At the PBEsol level, Ag<sub>3</sub>Rb<sub>2</sub>KO<sub>6</sub> (space group P2/m, #10) (remark: doubtful) shows a mean electronic relative permittivity of 5.017 and a long-wavelength refractive index (mean over directions) of 2.240.
At the PBEsol level, HgCdMg<sub>2</sub>Se<sub>4</sub> (space group Cm, #8) (remark: doubtful) shows a mean electronic relative permittivity of 6.865 and a long-wavelength refractive index (mean over directions) of 2.620.
According to PBEsol, Al2PBi (space group I-42d) (remark: doubtful) has a mean electronic relative permittivity of 12.66 and a long-wavelength refractive index (mean over directions) of 3.558.
According to PBEsol, CdSnO<sub>3</sub> (cadmium metastannate) (space group R3c, #161) (remark: doubtful) has a mean electronic relative permittivity of 5.306 and a long-wavelength refractive index (mean over directions) of 2.303.
At the PBEsol+U level, Zn<sub>3</sub>As<sub>2</sub>O<sub>8</sub> (space group P-1, #2) shows a mean electronic relative permittivity of 3.692 and a long-wavelength refractive index (mean over directions) of 1.921.
According to N12, BaSr3O3 (space group R3m) (remark: doubtful) has a mean electronic relative permittivity of 17.96 and a long-wavelength refractive index (mean over directions) of 4.238.
According to PBEsol, RhRb<sub>3</sub>Cl<sub>5</sub>F (space group Cm, #8) has a mean electronic relative permittivity of 2.574 and a long-wavelength refractive index (mean over directions) of 1.604.
At the GAM level, ordered In<sub>0.5</sub>Ga<sub>0.5</sub>F<sub>3</sub> (space group R-3, #148) shows a mean electronic relative permittivity of 2.237, a long-wavelength refractive index (mean over directions) of 1.496 and a birefringence (extraordinary less ordinary index) of 0.011.
At the PBEsol level, MgBa<sub>2</sub>S<sub>2</sub>I<sub>2</sub> (space group I4/mmm, #139) shows a mean electronic relative permittivity of 4.972, a long-wavelength refractive index (mean over directions) of 2.230 and a birefringence (extraordinary less ordinary index) of 0.028.
At the PBEsol level, ScLuC<sub>3</sub>N<sub>6</sub> (space group R3, #146) shows a mean electronic relative permittivity of 4.349, a long-wavelength refractive index (mean over directions) of 2.085 and a birefringence (extraordinary less ordinary index) of 0.738.
According to PBEsol, ZnLa<sub>2</sub>O<sub>4</sub> (space group C2/m, #12) has a mean electronic relative permittivity of 4.262 and a long-wavelength refractive index (mean over directions) of 2.064.
According to PBEsol, AgCu<sub>2</sub>Fr<sub>3</sub>Sb<sub>2</sub> (space group C2/m, #12) (remark: doubtful) has a mean electronic relative permittivity of 8.134 and a long-wavelength refractive index (mean over directions) of 2.852.
According to PBEsol, BaTa<sub>2</sub>O<sub>6</sub> (barium metatantalate) (space group P-31m, #162) has a mean electronic relative permittivity of 4.048, a long-wavelength refractive index (mean over directions) of 2.012 and a birefringence (extraordinary less ordinary index) of -0.275.
At the PBEsol level, Nb<sub>2</sub>TaLiO<sub>8</sub> (space group P-1, #2) shows a mean electronic relative permittivity of 5.511 and a long-wavelength refractive index (mean over directions) of 2.348.
At the PBEsol level, SrGa<sub>2</sub>O<sub>4</sub> (strontium gallate) (space group Fd-3m, #227) shows a mean electronic relative permittivity of 4.169, a long-wavelength refractive index (mean over directions) of 2.042 and a birefringence (extraordinary less ordinary index) of 0.000.
According to SOGGA, ScAlTa2O8 (space group Cmmm) has a mean electronic relative permittivity of 5.046 and a long-wavelength refractive index (mean over directions) of 2.246.